InGaSn2S5 in Cmc21 | r²SCAN+rVV10 | electrons per atom (filled shells, In 5s): 0.9 | band centre from the valence band top (filled shells, In 5s): -6.81 eV | electrons per atom (filled shells, In 5p): 1.5 | electrons per atom (filled shells, Ga 4s): 1.0 | band centre from the valence band top (filled shells, Ga 4s): -8.34 eV | electrons per atom (filled shells, Ga 4p): 1.7
tetragonal Zr₂TcTl in P4/mmm | DFT-r2SCAN | electrons per atom (filled shells, Zr 4d): 3.0 | band centre from the Fermi level (filled shells, Zr 4d): -2.16 eV | electrons per atom (filled shells, Tc 4d): 6.2 | band centre from the Fermi level (filled shells, Tc 4d): -2.23 eV | electrons per atom (filled shells, Tl 6s): 1.3 | band centre from the Fermi level (filled shells, Tl 6s): -7.35 eV
ZrTaRu in Cmcm | DFT-r2SCAN | electrons per atom (filled shells, Zr 4d): 2.9 | band centre from the Fermi level (filled shells, Zr 4d): -2.66 eV | electrons per atom (filled shells, Ta 5d): 4.0 | band centre from the Fermi level (filled shells, Ta 5d): -2.20 eV | electrons per atom (filled shells, Ru 4d): 7.3 | band centre from the Fermi level (filled shells, Ru 4d): -2.88 eV
orthorhombic perovskite EuRhO₃ | DFT-r2SCAN | electrons per atom (filled shells, O 2p): 4.8 | band centre from the valence band top (filled shells, O 2p): -3.91 eV